First-principles data

Within DFT-HSE06, Au on Pt's site in free-standing monolayer 1T-PtSe2 (remark: such sites, shapes and spins missed their lab check) is found to have a total magnetic moment (spin only) in charge state -1 of 0.0 μB, a shortest Au–Se interatomic distance at charge -1 of 2.48 Å and a net Bader charge of Au in the -1 charge state of 0.19 e.